Calculated properties

Task: estimate the HSE06@PBE result for a sheet of 2H-SnS2 (space group P-3m1) (4 layers).
Answer: electron affinity χ 4.98 eV
In the lab, SnS2 (P-3m1) shows an electron affinity of 4.2 eV.